{"compound": "trigonal palladium copper antimonide (PdCuSb2)", "space_group": "#164", "method": "r²SCAN", "volumetric mass density [g/cm³]": 8.55, "energy above the convex hull of competing phases [meV atom⁻¹]": 44, "cohesive energy (E_coh) [eV per atom]": 3.47, "electronic density of states at the Fermi level N(E_F) [per eV per atom]": 0.40}
{"compound": "RhTaO4", "space_group": "Pnc2", "method": "r²SCAN", "volumetric mass density [g/cm³]": 8.70, "energy above the convex hull of competing phases [meV atom⁻¹]": 31, "cohesive energy (E_coh) [eV per atom]": 6.26}